Calculations on the etch step (*Si)2(*SiH)Si(NH2) + HCl(g) → (*Si)2(*SiH)SiCl + NH3(g) (HCl replacing NH2) on (NH$_{2}$ + H)/Si(100)-(2×1) (one pair on each dimer, every NH$_{2}$ on the same side of the row) (1.18 nm² cell) with r2SCAN+rVV10 (remark: the saddle covers only a later part of the step) yield a change in surface-normal dipole per cell at the TS vs. the pre-reaction surface (outward positive) of -0.08 e Å, a partial atomic charge (Hirshfeld) of the reacting Si in the transition structure of 0.12 e, a partial atomic charge (Hirshfeld) of the reacting N in the transition structure of -0.23 e, a partial atomic charge (Hirshfeld) of the reacting Cl in the transition structure of -0.14 e and a partial atomic charge (Hirshfeld) of the reacting H in the transition structure of 0.11 e.